Simulation summary

[PBE] ZrTiSnSe6, sheet, +1.2% biaxial strain in its plane: calculated bandgap = 0.38 eV